Relaxed structures from a DFT study of interstitial H in amorphous In-Mg-Zn oxide (In:Mg:Zn = 3:1:2)

They can include metastable forms and reference structures, such as a clean host or a free molecule. Learned potentials proposed many of the starting structures, and made any amorphous part.

A periodic cell (HIn36Mg12O90Zn24, charge +1), relaxed in r2SCAN:
163
Lattice="12.6694 0 0 0 12.6694 0 0 0 12.6694" pbc="T T T"
Zn 7.008 2.696 0.002
O 10.553 4.785 0.016
O 3.141 9.034 0.011
Zn 2.479 5.37 0.3
O 8.053 11.652 0.402
Mg 0.682 2.566 0.531
O 4.074 11.563 0.497
In 6.875 5.745 0.592
O 2.416 1.665 0.747
O 8.656 1.938 0.666
Mg 5.99 12.22 0.664
Zn 11.951 12.378 0.729
In 12.301 5.84 0.77
O 11.137 7.562 0.772
O 11.644 1.74 0.946
In 4.197 2.785 0.879
In 4.666 7.959 0.883
H 9.404 5.038 1.115
O 0.999 4.325 1.224
Zn 12.186 9.229 1.214
O 5.918 3.957 1.361
Mg 2.798 10.329 1.547
Mg 9.373 7.348 1.695
O 8.724 5.397 1.768
O 3.302 6.377 1.764
O 8.996 9.28 1.824
O 6.449 7.388 1.856
O 11.516 10.947 1.929
Zn 9.532 11.3 1.98
O 1.643 11.795 2.267
Zn 8.21 1.277 2.427
O 1.099 9.156 2.397
O 6.685 0.043 2.655
O 4.029 9.167 2.734
In 2.29 0.947 2.796
O 0.418 6.356 2.82
O 4.1 2.095 2.931
O 9.933 0.533 2.952
In 11.256 2.106 2.981
Zn 6.344 3.648 3.175
Mg 0.68 4.338 3.192
In 2.334 7.682 3.223
O 0.671 2.246 3.311
Zn 3.746 5.306 3.311
O 11.193 4.141 3.457
Mg 9.215 4.525 3.487
O 7.988 2.879 3.629
O 9.927 7.219 3.615
In 0.375 10.759 3.662
Zn 5.383 0.942 3.782
In 6.011 7.882 3.753
Zn 9.609 9.177 3.852
O 9.091 11.011 3.976
O 5.004 4.238 4.338
In 12.002 7.353 4.27
O 2.31 4.471 4.396
O 4.223 6.954 4.37
Zn 4.184 10.228 4.404
In 7.16 11.472 4.4
O 7.161 6.346 4.631
O 11.568 9.389 4.692
O 5.09 11.929 4.802
O 2.567 0.982 4.933
O 6.196 9.578 4.911
O 2.298 10.438 4.881
O 12.383 12.265 4.973
In 10.239 12.567 4.991
In 3.631 2.818 5.174
O 1.362 7.439 5.159
O 11.052 1.933 5.266
In 0.543 1.589 5.425
O 9.095 4.444 5.499
In 9.053 6.691 5.526
O 5.705 1.804 5.596
O 8.188 0.445 5.652
In 7.843 2.681 5.831
In 11.131 4.02 5.821
In 5.406 5.734 5.761
O 8.868 8.856 5.803
O 11.239 6.199 5.858
In 1.669 5.558 6.194
Zn 1.885 8.993 6.205
Zn 2.241 11.884 6.174
O 0.556 3.606 6.258
Zn 10.574 9.644 6.471
In 5.369 12.514 6.8
O 6.571 4.23 6.939
In 7.102 9.096 6.925
O 3.648 5.574 6.977
O 10.338 11.646 6.977
O 6.106 7.261 7.105
O 1.207 0.63 7.231
O 3.508 8.817 7.235
O 3.573 2.618 7.301
O 6.913 11.146 7.421
O 1.095 10.363 7.471
Zn 5.515 2.698 7.617
O 9.081 6.857 7.651
O 3.582 11.977 7.691
In 8.469 0.053 7.786
In 12.252 12.147 7.775
O 8.577 2.184 7.885
O 0.616 6.382 7.872
O 11.208 4.213 7.997
In 11.164 6.377 8.048
In 7.446 5.769 8.123
O 11.041 8.641 8.066
Mg 2.8 1.056 8.31
Zn 0.23 3.194 8.275
O 6.093 0.987 8.364
In 4.352 7.314 8.405
Mg 3.538 4.262 8.45
O 11.806 1.454 8.709
Mg 0.086 9.227 8.724
In 3.021 10.108 8.794
Zn 10.172 2.846 8.9
O 7.536 8.983 9.139
O 1.733 3.967 9.168
Zn 9.423 8.423 9.233
O 8.813 4.638 9.332
O 12.086 10.993 9.524
O 5.29 3.428 9.584
O 6.121 6.205 9.596
Zn 6.947 10.849 9.576
In 7.428 3.205 9.724
O 3.5 5.889 9.681
O 1.548 8.366 9.709
O 8.696 11.924 9.709
In 1.458 6.146 9.753
O 4.649 8.951 9.82
O 10.647 6.863 10.156
O 3.198 1.304 10.289
Zn 10.344 11.004 10.345
In 5.32 0.992 10.389
O 2.616 11.027 10.622
In 6.344 7.904 10.742
O 5.682 11.646 10.749
In 11.941 1.171 10.796
O 10.033 2.231 10.798
Mg 2.271 3.022 10.798
Mg 4.914 5.076 10.824
O 7.266 1.582 10.873
Zn 0.676 10.855 11.03
O 9.621 9.39 11.088
In 9.279 5.575 11.169
O 0.476 2.715 11.318
Zn 11.124 8.187 11.54
Mg 4.399 10.256 11.502
In 8.802 0.452 11.652
O 7.459 4.375 11.703
Zn 1.716 8.335 11.666
O 10.723 12.335 11.769
O 1.128 6.373 11.872
In 2.749 0.054 12.029
O 3.519 4.047 11.994
O 0.003 9.316 11.98
O 0.663 12.548 11.983
O 5.257 6.522 12.127
O 8.181 7.179 12.136
O 6.089 9.31 12.318
O 5.424 1.385 12.647
In 8.149 9.542 12.628
Zn 10.278 2.871 12.655

A periodic cell (HIn36Mg12O90Zn24, charge +1), relaxed in HSE06:
163
Lattice="12.6694 0 0 0 12.6694 0 0 0 12.6694" pbc="T T T"
Zn 7.012 2.699 0.012
O 10.541 4.798 0.017
O 3.147 9.031 0.01
Zn 2.466 5.366 0.308
O 8.055 11.651 0.383
Mg 0.696 2.569 0.535
O 4.081 11.569 0.474
In 6.871 5.754 0.587
O 2.427 1.658 0.749
O 8.655 1.929 0.665
Mg 5.998 12.223 0.674
Zn 11.941 12.395 0.714
In 12.293 5.837 0.767
O 11.144 7.557 0.77
In 4.209 2.767 0.865
In 4.654 7.949 0.883
O 11.654 1.754 0.95
H 9.39 5.056 1.122
O 0.981 4.332 1.227
Zn 12.198 9.233 1.204
O 5.912 3.96 1.352
Mg 2.82 10.333 1.54
Mg 9.398 7.35 1.712
O 8.72 5.408 1.778
O 3.282 6.386 1.778
O 8.991 9.272 1.816
O 6.411 7.371 1.864
O 11.529 10.955 1.913
Zn 9.542 11.283 1.985
O 1.696 11.796 2.289
Zn 8.216 1.275 2.437
O 1.104 9.162 2.397
O 6.69 0.031 2.667
O 4.022 9.168 2.735
In 2.298 0.96 2.8
O 0.399 6.36 2.821
O 4.118 2.088 2.92
O 9.944 0.546 2.955
In 11.282 2.093 2.986
Zn 6.314 3.656 3.171
Mg 0.672 4.344 3.193
In 2.326 7.695 3.221
O 0.683 2.248 3.308
Zn 3.729 5.322 3.338
O 11.187 4.117 3.454
Mg 9.215 4.484 3.478
O 7.955 2.876 3.633
O 9.934 7.228 3.626
In 0.395 10.765 3.646
Zn 5.381 0.929 3.799
In 6.011 7.879 3.756
Zn 9.619 9.18 3.872
O 9.101 11.016 3.976
In 12.002 7.346 4.279
O 4.993 4.243 4.359
O 2.298 4.47 4.406
O 4.23 6.965 4.376
Zn 4.186 10.239 4.393
In 7.176 11.474 4.406
O 7.153 6.366 4.655
O 11.59 9.38 4.688
O 5.114 11.919 4.826
O 2.571 1.01 4.93
O 6.229 9.575 4.893
O 2.299 10.434 4.889
O 12.394 12.283 4.91
In 10.259 12.57 4.978
In 3.632 2.826 5.181
O 1.367 7.429 5.154
O 11.076 1.929 5.267
In 0.551 1.591 5.423
O 9.097 4.427 5.48
In 9.054 6.676 5.515
O 8.209 0.438 5.644
O 5.714 1.801 5.61
In 7.832 2.68 5.832
In 11.126 4.011 5.816
In 5.402 5.744 5.771
O 8.883 8.846 5.819
O 11.238 6.185 5.85
In 1.667 5.555 6.195
Zn 1.886 8.992 6.208
Zn 2.228 11.872 6.188
O 0.546 3.608 6.255
Zn 10.596 9.64 6.47
In 5.375 12.508 6.815
O 6.571 4.242 6.939
In 7.116 9.091 6.914
O 3.64 5.58 6.973
O 10.376 11.661 6.962
O 6.098 7.273 7.112
O 1.203 0.624 7.226
O 3.563 2.635 7.296
O 3.49 8.812 7.262
O 6.933 11.149 7.402
O 1.09 10.366 7.484
Zn 5.504 2.708 7.622
O 9.078 6.819 7.63
O 3.583 11.972 7.686
In 8.502 0.046 7.76
In 12.257 12.164 7.811
O 8.559 2.166 7.868
O 0.603 6.341 7.88
O 11.186 4.207 7.987
In 11.157 6.368 8.037
In 7.435 5.772 8.125
O 11.046 8.623 8.066
Mg 2.815 1.057 8.299
Zn 0.224 3.219 8.273
O 6.04 0.993 8.376
Mg 3.528 4.275 8.449
In 4.357 7.323 8.408
O 11.818 1.453 8.729
Mg 0.079 9.228 8.729
In 3.015 10.107 8.8
Zn 10.142 2.845 8.894
O 7.541 8.974 9.122
O 1.733 3.97 9.183
Zn 9.423 8.403 9.238
O 8.78 4.631 9.346
O 12.073 10.986 9.523
O 5.281 3.464 9.575
O 6.123 6.219 9.597
Zn 6.973 10.85 9.554
O 3.495 5.904 9.67
O 1.531 8.353 9.705
O 8.705 11.942 9.685
In 7.389 3.23 9.755
In 1.46 6.148 9.751
O 4.646 8.944 9.822
O 10.621 6.856 10.148
O 3.216 1.291 10.293
In 5.328 0.954 10.395
Zn 10.335 11.013 10.36
O 2.612 11.02 10.617
In 6.337 7.906 10.742
O 5.691 11.623 10.726
In 11.939 1.198 10.806
O 10.037 2.241 10.802
Mg 2.287 3.015 10.798
Mg 4.895 5.094 10.819
O 7.262 1.585 10.862
Zn 0.668 10.857 11.025
O 9.61 9.396 11.095
In 9.269 5.574 11.171
O 0.499 2.707 11.327
Zn 11.109 8.185 11.542
Mg 4.409 10.254 11.499
In 8.797 0.466 11.646
O 7.461 4.377 11.718
Zn 1.713 8.332 11.662
O 10.718 12.365 11.755
O 1.121 6.365 11.866
In 2.741 0.049 12.025
O 3.517 4.043 12.007
O 0 9.311 11.97
O 0.664 12.55 11.976
O 5.254 6.523 12.129
O 8.166 7.169 12.118
O 6.101 9.296 12.315
O 5.439 1.378 12.643
In 8.145 9.541 12.633
Zn 10.275 2.878 12.661

A periodic cell (In36Mg12O90Zn24), relaxed in r2SCAN:
162
Lattice="12.6694 0 0 0 12.6694 0 0 0 12.6694" pbc="T T T"
Zn 10.258 2.924 0.034
Zn 7.007 2.738 0.055
Zn 2.503 5.357 0.292
O 8.076 11.625 0.411
Mg 0.714 2.557 0.539
O 4.086 11.564 0.493
In 6.875 5.776 0.591
O 8.661 1.938 0.664
Mg 6.006 12.234 0.68
Zn 11.957 12.371 0.732
O 2.451 1.658 0.759
In 12.32 5.823 0.781
O 11.133 7.534 0.793
O 11.661 1.739 0.937
In 4.228 2.795 0.934
In 4.634 7.973 0.856
O 1.043 4.317 1.227
Zn 12.156 9.203 1.232
O 5.9 3.985 1.37
Mg 2.786 10.329 1.538
Mg 9.312 7.185 1.692
O 3.314 6.38 1.752
O 6.383 7.483 1.835
O 9.012 9.203 1.842
O 11.502 10.94 1.922
Zn 9.517 11.299 1.973
O 8.327 5.395 2.064
O 1.633 11.786 2.257
O 1.087 9.141 2.402
Zn 8.222 1.349 2.457
O 6.725 0.056 2.637
O 4 9.193 2.741
In 2.326 0.911 2.817
O 0.464 6.342 2.832
O 9.941 0.543 2.954
O 4.085 2.072 2.966
In 11.313 2.07 2.985
Zn 6.744 4.328 3.12
Mg 0.746 4.321 3.192
In 2.342 7.667 3.228
O 0.72 2.227 3.308
Zn 3.831 5.286 3.269
O 11.306 4.116 3.447
Mg 9.375 4.491 3.394
O 8.01 2.908 3.633
O 9.976 7.167 3.6
In 5.971 7.918 3.743
In 0.368 10.75 3.658
Zn 5.505 1.047 3.756
Zn 9.616 9.147 3.801
O 9.101 11.001 3.961
O 5.141 4.261 4.266
In 12.02 7.342 4.267
O 2.385 4.466 4.393
O 4.197 6.958 4.361
Zn 4.176 10.29 4.377
In 7.172 11.48 4.385
O 7.106 6.372 4.638
O 11.569 9.38 4.679
O 5.109 11.974 4.766
O 6.186 9.602 4.913
O 2.291 10.456 4.884
O 12.393 12.276 4.948
O 2.585 0.98 4.965
In 10.245 12.566 4.988
In 3.72 2.823 5.123
O 1.368 7.441 5.173
O 11.084 1.935 5.273
In 0.575 1.597 5.431
O 9.136 4.464 5.436
In 9.047 6.663 5.473
O 8.197 0.443 5.642
O 5.737 1.815 5.605
In 7.847 2.713 5.777
In 11.155 4.02 5.822
In 5.381 5.736 5.761
O 8.868 8.838 5.759
O 11.274 6.191 5.861
In 1.678 5.553 6.186
Zn 1.884 9.007 6.2
Zn 2.242 11.904 6.173
O 0.58 3.616 6.256
Zn 10.563 9.637 6.447
In 5.377 12.518 6.777
O 6.588 4.249 6.93
In 7.114 9.091 6.903
O 3.646 5.591 6.988
O 10.346 11.646 6.971
O 6.095 7.271 7.111
O 3.498 8.826 7.237
O 1.203 0.64 7.253
O 3.615 2.631 7.274
O 6.92 11.142 7.41
O 1.092 10.372 7.478
Zn 5.559 2.698 7.619
O 9.086 6.851 7.602
O 3.591 11.988 7.681
In 8.452 0.084 7.782
In 12.245 12.158 7.797
O 8.586 2.212 7.859
O 0.62 6.364 7.882
O 11.22 4.207 7.997
In 11.161 6.376 8.041
In 7.46 5.779 8.12
O 11.038 8.643 8.05
Mg 2.823 1.079 8.291
Zn 0.241 3.191 8.283
O 6.118 0.973 8.353
Mg 3.562 4.258 8.443
In 4.344 7.322 8.4
O 11.803 1.459 8.732
Mg 0.079 9.228 8.724
In 3.014 10.124 8.788
Zn 10.17 2.853 8.908
O 7.549 8.983 9.128
O 1.759 3.95 9.162
Zn 9.435 8.42 9.242
O 8.834 4.665 9.348
O 12.08 10.983 9.533
O 5.307 3.429 9.576
O 6.137 6.21 9.596
Zn 6.962 10.858 9.563
O 3.515 5.886 9.682
O 1.542 8.365 9.706
O 8.702 11.94 9.701
In 7.45 3.237 9.761
In 1.47 6.139 9.754
O 4.638 8.96 9.811
O 10.626 6.879 10.146
O 3.222 1.304 10.275
In 5.342 1.005 10.39
Zn 10.336 11.007 10.356
O 2.612 11.037 10.618
In 6.335 7.924 10.716
O 5.682 11.653 10.722
In 11.936 1.2 10.827
O 10.035 2.257 10.819
Mg 2.311 3.02 10.801
Mg 4.935 5.073 10.831
O 7.279 1.591 10.876
Zn 0.671 10.855 11.042
O 9.617 9.391 11.097
In 9.314 5.556 11.226
O 0.523 2.705 11.324
Mg 4.406 10.274 11.49
Zn 11.104 8.173 11.569
In 8.807 0.465 11.669
O 7.452 4.384 11.691
Zn 1.695 8.333 11.663
O 10.727 12.343 11.769
O 1.15 6.368 11.87
In 2.761 0.067 12.026
O 3.55 4.036 11.998
O 12.659 9.313 11.992
O 0.672 12.549 11.991
O 5.268 6.548 12.103
O 8.244 7.169 12.214
O 6.105 9.323 12.277
O 10.652 4.788 12.642
O 5.441 1.391 12.659
O 3.125 9.055 12.661
In 8.159 9.493 12.663

A periodic cell (HIn36Mg12O90Zn24, charge -1), relaxed in r2SCAN:
163
Lattice="12.6694 0 0 0 12.6694 0 0 0 12.6694" pbc="T T T"
O 5.54 1.518 0.027
Zn 2.597 5.391 0.321
O 8.139 11.597 0.367
O 4.079 11.633 0.505
O 8.664 1.97 0.582
Mg 0.736 2.523 0.604
Mg 6.017 12.235 0.602
In 6.683 5.837 0.749
In 12.354 5.805 0.69
O 11.156 7.503 0.727
Zn 11.958 12.339 0.738
O 2.504 1.678 0.782
In 4.599 8.059 0.889
O 11.657 1.727 0.956
In 4.288 2.861 1.003
O 1.054 4.313 1.206
Zn 12.16 9.169 1.223
Mg 9.295 7.153 1.521
Mg 2.775 10.35 1.546
O 5.378 4.478 1.838
O 3.288 6.486 1.772
O 9.072 9.149 1.83
O 6.381 7.638 1.878
O 11.498 10.913 1.933
O 8.25 5.269 2.034
Zn 9.519 11.264 1.952
Zn 8.189 1.305 2.319
O 1.617 11.78 2.256
O 1.088 9.127 2.405
O 6.691 12.642 2.54
In 2.372 0.879 2.806
O 0.402 6.322 2.827
O 3.981 9.213 2.79
O 9.887 0.533 2.913
In 11.308 2.043 2.992
O 4.107 2.054 2.998
Mg 0.764 4.309 3.162
Mg 9.646 4.851 3.231
Zn 4.005 5.223 3.212
In 2.288 7.608 3.244
O 0.731 2.185 3.287
Zn 6.787 4.402 3.303
O 11.393 4.093 3.429
O 9.923 6.932 3.513
O 7.393 2.549 3.617
In 0.357 10.704 3.64
Zn 5.736 1.284 3.717
In 5.834 7.918 3.786
Zn 9.572 9.041 3.755
O 9.059 10.907 3.943
In 11.968 7.232 4.318
In 7.109 11.461 4.273
O 2.377 4.481 4.352
O 4.15 6.876 4.404
Zn 4.125 10.355 4.376
O 6.984 6.249 4.534
O 5.126 4.164 4.557
O 11.459 9.265 4.617
O 5.099 11.982 4.754
O 6.178 9.586 4.946
O 2.239 10.429 4.91
O 12.338 12.226 4.88
In 10.216 12.489 4.912
O 2.536 0.941 4.954
In 3.606 2.796 5.083
O 9.081 4.268 5.105
O 11.041 1.882 5.23
O 1.318 7.419 5.16
In 0.523 1.537 5.43
In 8.885 6.521 5.383
O 8.176 0.324 5.581
O 5.674 1.738 5.721
In 7.798 2.588 5.721
In 11.073 3.969 5.822
O 8.789 8.631 5.805
In 5.378 5.707 5.885
O 11.067 6.164 5.925
Zn 2.298 11.905 6.133
O 0.5 3.565 6.242
In 1.717 5.514 6.159
Zn 1.863 8.947 6.235
Zn 10.518 9.517 6.381
In 5.392 12.516 6.775
In 7.013 9.114 6.918
O 10.376 11.531 6.905
O 6.713 4.112 7.114
O 3.645 5.583 7.069
H 8.888 6.105 7.141
O 1.176 0.512 7.216
O 6.161 7.22 7.162
O 3.543 8.807 7.204
O 3.367 2.664 7.252
Zn 5.269 2.75 7.437
O 0.981 10.196 7.518
O 6.906 11.173 7.466
O 8.713 1.999 7.707
O 0.66 6.368 7.749
O 3.59 11.974 7.67
In 8.613 12.551 7.691
In 12.282 11.972 7.81
O 11.118 4.186 7.995
O 10.852 8.575 8.009
In 11.174 6.359 8.168
Mg 2.758 1.039 8.308
Zn 0.186 3.185 8.272
In 7.614 5.805 8.345
O 5.981 1.089 8.387
Mg 3.448 4.276 8.539
In 4.296 7.306 8.459
O 11.838 1.38 8.719
Mg 12.664 8.936 8.843
In 2.954 10.078 8.777
Zn 10.133 2.822 8.994
In 7.242 2.831 9.102
O 7.468 9.074 9.136
O 1.633 3.99 9.224
Zn 9.349 8.595 9.316
O 5.148 3.411 9.541
O 8.634 4.245 9.484
O 9.313 6.668 9.471
O 6.098 6.249 9.616
O 12.071 10.841 9.561
Zn 6.901 10.937 9.608
O 1.746 8.458 9.696
O 8.745 11.882 9.69
O 3.439 5.899 9.76
In 1.341 6.209 9.769
O 4.659 9.037 9.793
O 12.024 7.111 9.991
O 3.147 1.342 10.293
In 5.26 1.118 10.447
Zn 10.372 10.95 10.444
O 2.647 11.127 10.575
In 6.265 7.967 10.734
In 12 1.136 10.809
O 7.308 1.62 10.757
O 10.121 2.15 10.839
O 5.706 11.777 10.835
Mg 2.278 3.084 10.854
Mg 5.016 5.046 10.867
Zn 0.74 10.815 11.013
In 8.995 5.457 11.23
O 9.716 9.285 11.155
O 0.515 2.67 11.395
Zn 11.286 8.083 11.481
Mg 4.395 10.346 11.474
In 8.832 0.461 11.604
Zn 1.763 8.32 11.67
O 7.064 4.529 11.815
O 10.741 12.304 11.793
In 2.733 0.098 12.037
O 3.596 4.031 12.037
O 1.262 6.402 11.971
O 0.085 9.335 12.039
O 0.668 12.51 12.003
O 5.182 6.652 12.117
O 6.124 9.4 12.267
Zn 7.11 2.746 12.406
O 8.21 7.15 12.359
O 10.554 4.83 12.547
O 3.147 9.162 12.649
Zn 10.335 2.923 12.655
In 8.177 9.453 12.666

A periodic cell (HIn36Mg12O90Zn24, charge -1), relaxed in HSE06:
163
Lattice="12.6694 0 0 0 12.6694 0 0 0 12.6694" pbc="T T T"
O 5.537 1.52 0.024
Zn 2.583 5.388 0.32
O 8.149 11.582 0.351
O 4.084 11.639 0.48
O 8.657 1.957 0.58
Mg 0.741 2.531 0.605
Mg 6.02 12.239 0.605
In 12.349 5.801 0.678
O 11.177 7.5 0.729
Zn 11.941 12.362 0.727
O 2.507 1.678 0.784
In 6.697 5.843 0.755
In 4.588 8.038 0.887
O 11.662 1.744 0.968
In 4.29 2.855 0.998
O 1.034 4.322 1.21
Zn 12.182 9.175 1.221
Mg 9.321 7.149 1.523
Mg 2.804 10.352 1.543
O 5.371 4.475 1.831
O 3.272 6.492 1.774
O 9.074 9.142 1.828
O 6.353 7.629 1.88
O 11.512 10.923 1.922
Zn 9.523 11.246 1.951
O 8.238 5.254 2.058
Zn 8.188 1.297 2.328
O 1.674 11.779 2.279
O 1.098 9.133 2.416
O 6.691 12.626 2.549
In 2.363 0.902 2.808
O 0.391 6.328 2.839
O 3.986 9.213 2.792
O 9.897 0.551 2.918
In 11.316 2.048 3.001
O 4.107 2.053 2.995
Mg 0.754 4.319 3.166
Zn 4.011 5.228 3.211
In 2.278 7.605 3.244
O 0.728 2.193 3.287
Zn 6.781 4.381 3.295
Mg 9.64 4.857 3.252
O 11.38 4.088 3.436
O 9.921 6.928 3.523
O 7.386 2.534 3.636
In 0.377 10.719 3.624
Zn 5.729 1.268 3.729
In 5.832 7.922 3.785
Zn 9.581 9.043 3.761
O 9.066 10.914 3.94
In 11.964 7.224 4.33
In 7.121 11.458 4.282
O 2.373 4.481 4.355
O 4.156 6.88 4.394
Zn 4.119 10.368 4.363
O 5.124 4.168 4.57
O 6.98 6.271 4.551
O 11.467 9.25 4.617
O 5.121 11.971 4.775
O 12.339 12.245 4.826
O 6.209 9.579 4.935
O 2.236 10.441 4.918
In 10.228 12.494 4.899
O 2.529 0.97 4.95
In 3.605 2.808 5.081
O 9.076 4.263 5.122
O 11.053 1.885 5.234
O 1.32 7.414 5.159
In 0.52 1.544 5.429
In 8.879 6.521 5.388
O 8.196 0.318 5.578
O 5.678 1.73 5.736
In 7.786 2.584 5.731
In 11.068 3.968 5.823
O 8.795 8.627 5.817
In 5.375 5.719 5.879
O 11.057 6.159 5.927
Zn 2.305 11.928 6.125
O 0.49 3.569 6.234
In 1.722 5.514 6.153
Zn 1.851 8.96 6.234
Zn 10.53 9.512 6.386
In 5.398 12.516 6.789
In 7.02 9.106 6.911
O 10.405 11.545 6.895
O 6.715 4.105 7.119
O 3.644 5.583 7.058
H 8.869 6.124 7.148
O 1.168 0.515 7.207
O 3.358 2.677 7.244
O 6.137 7.23 7.163
O 3.517 8.81 7.22
Zn 5.256 2.756 7.444
O 6.92 11.175 7.447
O 0.967 10.202 7.531
O 8.691 1.98 7.712
O 0.659 6.331 7.747
O 3.59 11.981 7.662
In 8.635 12.539 7.672
In 12.289 11.982 7.832
O 11.108 4.185 7.991
O 10.852 8.561 8.015
In 11.183 6.355 8.168
Mg 2.764 1.044 8.298
Zn 0.188 3.207 8.265
O 5.948 1.095 8.399
In 7.606 5.777 8.35
In 4.288 7.31 8.441
Mg 3.442 4.289 8.54
O 11.857 1.376 8.735
In 2.932 10.074 8.782
Mg 12.651 8.944 8.852
Zn 10.116 2.827 8.991
In 7.229 2.811 9.105
O 7.461 9.068 9.119
O 1.636 3.994 9.237
Zn 9.336 8.559 9.324
O 5.151 3.425 9.535
O 8.606 4.228 9.494
O 9.312 6.635 9.471
O 6.107 6.256 9.615
O 12.06 10.845 9.562
Zn 6.922 10.94 9.595
O 3.438 5.918 9.744
O 1.728 8.458 9.694
O 8.751 11.892 9.672
In 1.341 6.215 9.762
O 4.636 9.03 9.786
O 12.023 7.094 9.986
O 3.159 1.332 10.297
In 5.26 1.094 10.451
Zn 10.362 10.955 10.452
O 2.641 11.125 10.571
In 6.228 7.975 10.711
In 12 1.156 10.813
O 7.302 1.604 10.755
O 10.121 2.152 10.84
O 5.708 11.766 10.817
Mg 2.288 3.078 10.853
Mg 5.015 5.054 10.86
Zn 0.729 10.827 11.011
O 9.713 9.279 11.149
In 8.988 5.454 11.234
O 0.53 2.665 11.4
Zn 11.297 8.086 11.481
Mg 4.398 10.35 11.469
In 8.831 0.464 11.604
Zn 1.767 8.322 11.667
O 7.08 4.534 11.835
O 10.739 12.325 11.779
In 2.724 0.098 12.037
O 3.594 4.03 12.044
O 1.255 6.399 11.964
O 0.094 9.337 12.036
O 0.668 12.519 12.001
O 5.198 6.65 12.119
O 6.149 9.383 12.241
Zn 7.112 2.741 12.395
O 8.244 7.13 12.394
O 10.55 4.833 12.542
Zn 10.328 2.922 12.658
O 3.163 9.157 12.65
In 8.183 9.431 12.665

A periodic cell (In36Mg12O90Zn24), relaxed in r2SCAN:
162
Lattice="12.6694 0 0 0 12.6694 0 0 0 12.6694" pbc="T T T"
O 5.562 1.535 0.041
Zn 10.311 2.943 0.024
Zn 2.594 5.376 0.377
O 8.136 11.583 0.36
O 4.101 11.633 0.506
O 8.651 1.981 0.593
Mg 6.036 12.26 0.637
Mg 0.75 2.554 0.679
In 12.343 5.809 0.727
In 6.742 5.853 0.716
O 2.525 1.7 0.813
O 11.183 7.523 0.766
In 4.596 8.038 0.841
Zn 11.939 12.382 0.782
O 11.652 1.757 0.981
In 4.327 2.878 1.038
Zn 12.217 9.175 1.198
O 1.046 4.348 1.286
Mg 9.327 7.163 1.536
Mg 2.797 10.342 1.555
O 3.303 6.501 1.809
O 6.394 7.674 1.804
O 9.074 9.16 1.819
O 5.412 4.518 1.852
O 11.525 10.903 1.927
Zn 9.526 11.235 1.936
O 8.318 5.299 1.99
Zn 8.205 1.325 2.339
O 1.667 11.789 2.28
O 1.138 9.144 2.393
O 6.712 12.661 2.567
In 2.382 0.908 2.822
O 4.036 9.231 2.792
O 9.904 0.54 2.908
O 0.377 6.347 2.929
O 4.137 2.079 3.026
In 11.276 2.093 3.012
Mg 0.749 4.342 3.237
O 0.715 2.222 3.28
Zn 6.792 4.444 3.312
Mg 9.604 4.935 3.317
Zn 4.043 5.26 3.253
In 2.251 7.592 3.278
O 11.345 4.138 3.522
O 7.437 2.6 3.639
O 9.897 6.988 3.577
In 0.376 10.718 3.635
Zn 5.77 1.301 3.735
In 5.809 7.966 3.708
Zn 9.618 9.056 3.772
O 9.091 10.91 3.934
Zn 4.119 10.404 4.339
In 7.14 11.449 4.283
O 2.394 4.524 4.388
O 6.937 6.241 4.359
In 11.923 7.237 4.424
O 4.151 6.936 4.457
O 5.13 4.222 4.636
O 11.524 9.298 4.654
O 5.134 11.969 4.772
O 2.256 10.467 4.921
O 12.364 12.266 4.861
In 10.239 12.49 4.904
O 2.537 0.988 4.958
O 6.265 9.545 4.975
In 3.63 2.829 5.087
O 11.007 1.907 5.245
O 9.006 4.39 5.228
O 1.305 7.44 5.242
In 0.509 1.58 5.406
In 8.723 6.612 5.443
O 8.198 0.319 5.586
O 5.699 1.755 5.728
In 7.809 2.596 5.743
In 11.023 4.002 5.849
In 5.394 5.814 5.919
O 8.923 8.702 5.868
O 10.873 6.239 6.04
Zn 2.288 11.975 6.121
O 0.471 3.611 6.209
In 1.743 5.524 6.201
Zn 1.947 8.993 6.23
Zn 10.634 9.531 6.448
In 5.439 12.542 6.777
O 6.973 6.994 6.863
In 7.114 9.13 6.929
O 10.437 11.547 6.918
O 1.176 0.603 7.217
O 3.389 2.737 7.241
O 6.758 4.084 7.163
O 3.675 5.705 7.162
O 3.604 8.843 7.249
Zn 5.284 2.773 7.459
O 1.103 10.296 7.54
O 6.937 11.192 7.474
O 8.75 1.984 7.717
O 3.605 12.079 7.655
In 8.662 12.539 7.688
O 0.649 6.286 7.824
In 12.3 12.067 7.855
O 11.107 4.16 8
O 10.986 8.595 8.113
Zn 0.171 3.143 8.219
In 11.177 6.353 8.199
Mg 2.755 1.141 8.31
O 5.987 1.108 8.4
In 7.51 5.705 8.44
Mg 3.45 4.289 8.563
In 3.766 7.371 8.731
In 3.037 10.268 8.737
O 11.836 1.382 8.774
Mg 0.121 9.073 8.799
Zn 10.16 2.794 9.014
In 7.285 2.772 9.113
O 7.443 9.098 9.122
O 1.626 3.859 9.204
O 9.205 6.679 9.223
Zn 9.349 8.611 9.288
O 5.825 6.367 9.402
O 8.651 4.237 9.507
O 5.174 3.426 9.556
O 1.76 8.266 9.624
O 12.118 10.882 9.567
Zn 6.927 10.987 9.615
O 8.776 11.878 9.695
O 4.536 9.081 9.849
O 3.269 5.762 9.92
In 1.146 5.975 9.901
O 11.802 6.673 10.211
O 3.152 1.346 10.315
In 5.261 1.136 10.467
Zn 10.408 10.951 10.455
In 6.198 7.998 10.627
O 2.614 11.134 10.592
O 7.321 1.598 10.779
O 5.671 11.785 10.792
In 12.021 1.192 10.878
O 10.124 2.164 10.87
Mg 2.304 3.076 10.895
Mg 4.994 5.049 10.869
O 9.739 9.265 11.117
Zn 0.72 10.858 11.075
In 9.105 5.488 11.192
O 0.533 2.731 11.468
Zn 11.278 8.04 11.49
Mg 4.388 10.368 11.495
In 8.849 0.456 11.631
Zn 1.795 8.287 11.615
O 7.087 4.567 11.753
O 10.763 12.308 11.807
O 1.259 6.403 12.046
O 0.097 9.283 11.968
In 2.744 0.116 12.072
O 3.611 4.031 12.091
O 5.227 6.658 12.063
O 0.678 12.543 12.057
O 6.143 9.393 12.19
O 8.297 7.14 12.315
Zn 7.128 2.787 12.383
O 10.573 4.833 12.568
O 3.138 9.156 12.641
In 8.176 9.423 12.643
